HISS gives interstitial O in amorphous In-Ga oxide (In:Ga = 1:5) (at a site where it rests at charge 0 as a peroxide ion, with O bonded to Ga at 1.87 Å, Ga at 2.12 Å, and O bonded to Ga at 1.89 Å) (remark: a learned potential made the glass; not checked against measurements, and a related check on crystals missed; one site in one model; includes a lasting rearrangement of the glass) a charge-state transition level (0/-2) under the CBM of 2.00 eV and a charge-state transition level (0/-2) referenced to the VBM of 2.27 eV. DFT-PBEsol gives the band of the symmetric N-H stretch of hydrogen-bonded NH2 bonded to Si (one mode per cell) at the reacting site before the step N-H* + Hf(NMe2)4 → N-Hf(NMe2)3* + HNMe2 on amorphous Si3N4 with 4.3 NH2/nm² and 4.3 NH/nm² (cell area 1.2 nm²) (remark: such values missed their lab check in r2SCAN+rVV10; one small patch, and a learned potential made the glass) a harmonic frequency of 3375 cm^-1.